Computed values

1. tetragonal Ga8IrSc2 (space group P4/mmm, no. 123): DFT-r2SCAN nearest neighbours (Ir–Ga) 2.51 Å, nearest neighbours (Ga–Ga) 2.79 Å, nearest neighbours (Sc–Ga) 2.86 Å
2. tetragonal Ga4CuPd3Sr2 (space group P-4m2, no. 115): DFT-r2SCAN nearest neighbours (Cu–Ga) 2.50 Å, nearest neighbours (Pd–Ga) 2.50 Å, nearest neighbours (Sr–Pd) 3.31 Å
3. orthorhombic Al2Na3As3 (space group Cmcm, no. 63): DFT-r2SCAN nearest neighbours (Al–As) 2.43 Å, nearest neighbours (Na–As) 2.94 Å
4. Mn2Ni4GaAl (space group P4/mmm): DFT-r2SCAN nearest neighbours (Mn–Ni) 2.50 Å, nearest neighbours (Ni–Al) 2.50 Å, nearest neighbours (Ni–Ga) 2.51 Å
5. orthorhombic Pt5PdHf2 (space group Pbam, no. 55): DFT-r2SCAN nearest neighbours (Hf–Pt) 2.82 Å, nearest neighbours (Pd–Pt) 2.82 Å, nearest neighbours (Pt–Pt) 2.83 Å
6. Pd3AuBi (space group P21/m): DFT-r2SCAN nearest neighbours (Pd–Au) 2.79 Å, nearest neighbours (Pd–Bi) 2.86 Å
7. tetragonal BiAu3Pd12 (space group P4/mmm, no. 123): DFT-r2SCAN nearest neighbours (Pd–Au) 2.79 Å, nearest neighbours (Pd–Pd) 2.79 Å, nearest neighbours (Pd–Bi) 2.84 Å
8. cubic SnCu3S4 (space group P-43m, no. 215): DFT-r2SCAN nearest neighbours (Cu–S) 2.28 Å, nearest neighbours (Sn–S) 2.44 Å